DFT results

According to r²SCAN+SOC, the BaSr4Zn (1 1 0) surface (space group No. 123) (8.5 Å thick) has a surface energy of 0.4 J/m2.
At the PET-OMat-S (machine-learned potential) level, the ordered NaIn0.5Ga0.5Se2 (1 0 0) surface (space group No. 82) (16.8 Å thick) shows a surface energy of 0.4 J/m2.
At the GAM level, the (110) surface of Ti4IrAu (space group P4/mmm) (8.6 Å film) (remark: doubtful: it includes the strain energy of another functional's geometry) shows a surface energy of 2.3 J/m2.
At the SevenNet-0 (machine-learned potential) level, the Ti4RhAg (1 1 0) surface (space group No. 123) (6.4 Å thick) shows a surface energy of 1.6 J/m2.
According to r²SCAN+rVV10, the (110) surface of MgSc5Ni4 (space group P4/mmm) (6.7 Å film) has a surface energy of 1.5 J/m2.
According to DFT (r2SCAN), the V5Cu (0 1 0) surface (space group No. 65) (6.0 Å thick) has a surface energy of 3.2 J/m2.
According to EAM (force field), the L21 TiPd2Al (1 1 0) surface (6.6 Å thick) has a surface energy of 1.3 J/m2.
According to DFT (PBEsol), the MgZrPd2 (1 1 0) surface (space group No. 123) (9.1 Å thick) has a surface energy of 1.4 J/m2.